Calculated properties

r²SCAN gives Mg2Cd3ZnSe6 in C222 a lowest ω_opt(Γ) (< 0 if imaginary) of 47.84 1/cm, an average lattice thermal conductivity at 300 K of 5.913 W/(m K) and a Tr(κL)/3 at 300 K with zero isotopic mass variance of 6.061 W/(m K).
r²SCAN predicts that Mn2Ge2STe3 in R3m (remark: not the ground state) has a lowest ω_opt(Γ) (< 0 if imaginary) of -45.91 1/cm.
r²SCAN predicts that 10H-silicon carbide in P3m1 (under 12 GPa) has a lowest ω_opt(Γ) (< 0 if imaginary) of 94.84 1/cm, an average high-frequency dielectric constant of 6.502, a directionally averaged long-wavelength refractive index of 2.550 and a Δn (ne − no) of 0.045. As measured, SiC (3C, F-43m) at ambient pressure has an electronic permittivity of 6.52 (300 K). As measured, SiC (phase not stated) at ambient pressure has a refractive index of 2.57 (at 2000 nm, 298 K). As measured, SiC (α (4H or 6H)) at ambient pressure has a size of the birefringence of 0.043 (single crystal, at 589 nm).
GAM predicts that CoCuAl2 in Imm2 (remark: doubtful: it relaxed to a cell whose proportions differ from the given one's by over 8%) has a lowest ω_opt(Γ) (< 0 if imaginary) of 149.8 1/cm.
PET-OMat-S (machine-learned potential) predicts that L12 Fe3Ga (+4.5% shear deformation between [001] and [110]) has a lowest ω_opt(Γ) (< 0 if imaginary) of 180.1 1/cm.
PET-MAD-S 1.6 (machine-learned potential) predicts that Cu2InGaTe4 in I-42m has a lowest ω_opt(Γ) (< 0 if imaginary) of 53.11 1/cm.
GAM gives SrRu2O6 in P-31m (biaxial ε∥ = +0.8%, (10-10) plane) a lowest ω_opt(Γ) (< 0 if imaginary) of 111.6 1/cm.
PBEsol gives Sc2SbAsO6 in R3m (biaxial ε∥ = -0.8%, (10-10) plane) a lowest ω_opt(Γ) (< 0 if imaginary) of 45.95 1/cm.
HSE06 gives BaRh2Sb2 in I4/mmm a lowest ω_opt(Γ) (< 0 if imaginary) of 79.12 1/cm.
MACE-MPA-0 (machine-learned potential) predicts that Ge7Si in Cm (+6.75% shear deformation between [100] and [010]) has a lowest ω_opt(Γ) (< 0 if imaginary) of 66.90 1/cm.
r²SCAN gives Rb4AuBr3 in Cmmm (on the lattice of Cs4AuBr3) a lowest ω_opt(Γ) (< 0 if imaginary) of 28.70 1/cm.
PBEsol predicts that ZnIn3BiTe4 in P1 has a lowest ω_opt(Γ) (< 0 if imaginary) of 43.01 1/cm.